First-principles data

Formula; Case; Functional; Remark; ΔE_B(Ga 2p) with respect to the pristine-film Ga average [eV]
low-density amorphous structure of InGaZnO4 at 4.75 grams per cubic centimetre; "Ga atom (neighbours O at 1.87, 1.87 and 1.90 Å; H at 1.58 Å; nearest metal Ga at 2.81 Å; 1.58 Å from the defect) at an O vacancy holding one H (charge -1; as H on metal; the missing O was bonded to 1 Ga and 2 Zn; nearest metals Ga at 1.8 Å, Zn at 2.3 Å, Zn at 2.7 Å, In at 3.1 Å and Ga at 3.8 Å)"; LAK ΔSCF on r²SCAN geometries; "not checked against measurements; a learned potential made the glass; metals trap two of the electrons, and in HSE06 such forms are almost never as stable as charge +1; without the cell's charged background, about 0.2 eV higher per unit of positive charge"; 0.60